DFT results

According to optB88-vdW, ordered Rb0.5Na0.5MgAs (P4mm) has a mean atomic volume of 26.8 Å³/atom.